- alpha-Al2O3 in R-3c, La on Al's site next to a vacancy of O, net spin 1 μB at charge -1 and 0 μB at charge -2: r²SCAN (remark: the spin is unsure; a lower electronic state was found; one charge would lose its carrier to a band; such values missed their lab check) energy released on relaxing charge state -1 from the equilibrium geometry of charge state -2 to its own 1.14 eV, Huang–Rhys factor S for relaxation in charge state -1 from the geometry of charge state -2 18, effective phonon energy at charge -1, -1/-2 configuration coordinate 50 meV, energy released on relaxing charge state -2 from the equilibrium geometry of charge state -1 to its own 1.05 eV, Huang–Rhys factor S for relaxation in charge state -2 from the geometry of charge state -1 17, effective phonon energy at charge -2, -1/-2 configuration coordinate 47 meV
- m-HfO₂, Ba_Hf-Va_O pair, 3-coordinate O site, mean O–Hf bond length 2.08 Å, spin-only moments 0 μB (charge 0) and 1 μB (charge -1): HISS (remark: such values missed their lab check) energy released on relaxing charge state 0 from the equilibrium geometry of charge state -1 to its own 1.40 eV, Huang–Rhys factor S for relaxation in charge state 0 from the geometry of charge state -1 53, effective phonon energy at charge 0, 0/-1 configuration coordinate 22 meV, energy released on relaxing charge state -1 from the equilibrium geometry of charge state 0 to its own 1.45 eV, Huang–Rhys factor S for relaxation in charge state -1 from the geometry of charge state 0 49, effective phonon energy at charge -1, 0/-1 configuration coordinate 26 meV